Pd2LaAs2 (space group P4/nmm, no. 129) by r²SCAN => interband ε2 averaged over 800–2500 nm 34
Sc6P2Te3S (space group C2/m, no. 12) by r²SCAN => interband ε2 averaged over 800–2500 nm 9.6
Ag4Au3Ge (space group Immm) by r²SCAN => interband ε2 averaged over 800–2500 nm 39
Ru2Y2Ge (space group C2/c, no. 15) by r²SCAN => interband ε2 averaged over 800–2500 nm 36
ZnRu5Zr2Si2 (space group P4/mbm, no. 127) by r²SCAN => interband ε2 averaged over 800–2500 nm 22
Ga3PdMg3Si2 (space group P-62m, no. 189) by r²SCAN => interband ε2 averaged over 800–2500 nm 28
Pd6VZr (space group P4/mmm, no. 123) by r²SCAN => interband ε2 averaged over 800–2500 nm 21
Sn2ZnCuCa (space group I-4m2, no. 119) by r²SCAN => interband ε2 averaged over 800–2500 nm 16
CeB2C (space group R-3m, no. 166) by r²SCAN => interband ε2 averaged over 800–2500 nm 26
Ga6Ir5 (space group Immm, no. 71) by r²SCAN => interband ε2 averaged over 800–2500 nm 25
MoAl5 (space group R-3c) by r²SCAN => interband ε2 averaged over 800–2500 nm 19
In3RhSc2YGe2 (space group Amm2, no. 38) by r²SCAN => interband ε2 averaged over 800–2500 nm 16